DFT results

## RaSe2 (#15)
PBEsol results
remark: doubtful
static dielectric constant: 12.9